Computed values

With CCSD(T)//ωB97X-D3(BJ), we obtain for the gas-phase dissociative electron attachment e⁻ + GaMe2(NMe2) → GaMe(NMe2) + CH3⁻ (remark: not checked against measurements) a thermochemical threshold energy at 0 K of 3.26 eV.
With PBE0-D3(BJ)//ωB97X-D3(BJ), we obtain for the gas-phase ion-pair formation e⁻ + AlMe2(nPr) → AlMe2⁺ + nPr⁻ + e⁻ (remark: not checked against measurements) a thermochemical threshold energy at 0 K of 9.53 eV.
With PBE0-D3(BJ)//ωB97X-D3(BJ), we obtain for the gas-phase dissociative electron attachment e⁻ + MoO2(OMe)2 → MoO2(OMe) + OCH3⁻ (remark: not checked against measurements) a thermochemical threshold energy at 0 K of 2.64 eV.
With r2SCAN-D4//ωB97X-D3(BJ), we obtain for the dipolar dissociation (DD) channel e⁻ + MnOBr → Br⁻ + [MnO]⁺ + e⁻ (gas phase) (remark: not checked against measurements) a thermochemical threshold energy at 0 K of 8.58 eV.
Calculations on the gas-phase dissociative electron attachment e⁻ + H2NCH2CH2NH2 → NH2CH2CH2NH + H⁻ (parent molecule: ethylenediamine) with r2SCAN-D4//ωB97X-D3(BJ) (remark: not checked against measurements) yield a thermochemical threshold energy at 0 K of 3.29 eV.
With B2GP-PLYP-D3(BJ)//ωB97X-D3(BJ), we obtain for the gas-phase dissociative electron attachment e⁻ + InMe2(PH3) → InMe(PH3)⁻ + CH3 (remark: not checked against measurements) a thermochemical threshold energy at 0 K of 1.06 eV.
Calculations on the gas-phase ion-pair formation e⁻ + SI → S⁺ + I⁻ + e⁻ with PBE0-D3(BJ)//ωB97X-D3(BJ) (remark: not checked against measurements) yield a thermochemical threshold energy at 0 K of 9.77 eV.
Calculations on the gas-phase dissociative electron attachment e⁻ + HfCl4(NHMe2) → HfCl3(NHMe2) + Cl⁻ with B2GP-PLYP-D3(BJ)//ωB97X-D3(BJ) (remark: not checked against measurements) yield a thermochemical threshold energy at 0 K of 1.68 eV.
Calculations on the fragmentation of an isolated H₂S₂ molecule into SH⁻ and SH upon electron attachment (parent molecule: disulfane) with CCSD(T)//ωB97X-D3(BJ) (remark: not checked against measurements) yield a thermochemical threshold energy at 0 K of 0.37 eV.
Calculations on the gas-phase dissociative electron attachment e⁻ + Htriaz → CH3CHNNNHCH(CH3)2⁻ + CH3 (parent molecule: 1,3-diisopropyltriazene) with PBE0-D3(BJ)//ωB97X-D3(BJ) (remark: not checked against measurements) yield a thermochemical threshold energy at 0 K of 2.31 eV.
With B2GP-PLYP-D3(BJ)//ωB97X-D3(BJ), we obtain for the polar dissociation of an isolated RuH(PF₃)₃ molecule to RuH(PF₃)₂⁺ and PF₃⁻ by electron impact (remark: not checked against measurements) a thermochemical threshold energy at 0 K of 9.30 eV.
Calculations on the gas-phase dissociative electron attachment e⁻ + Si(allyl)Cl3 → SiCl3 + allyl⁻ with CCSD(T)//ωB97X-D3(BJ) (remark: not checked against measurements) yield a thermochemical threshold energy at 0 K of 2.89 eV.
With r2SCAN-D4//ωB97X-D3(BJ), we obtain for the gas-phase dissociative electron attachment e⁻ + SiH(OMe)2 → Si(OMe)2 + H⁻ (remark: not checked against measurements) a thermochemical threshold energy at 0 K of 1.24 eV.
With CCSD(T)//ωB97X-D3(BJ), we obtain for the gas-phase ion-pair formation e⁻ + WF3Cl → WF2Cl⁺ + F⁻ + e⁻ (remark: not checked against measurements; a ground state's spin is unsure) a thermochemical threshold energy at 0 K of 10.21 eV.
Calculations on the gas-phase dissociative ionization e⁻ + GeMeI3 → GeMeI2 + I⁺ + 2 e⁻ with ωB97M-V//ωB97X-D3(BJ) (remark: not checked against measurements) yield a thermochemical threshold energy at 0 K of 12.84 eV.
Calculations on the gas-phase ion-pair formation e⁻ + Sn(OH)(acac) → Sn(OH)⁺ + acac⁻ + e⁻ (acac: acetylacetonato) with ωB97M-V//ωB97X-D3(BJ) (remark: not checked against measurements) yield a thermochemical threshold energy at 0 K of 7.88 eV.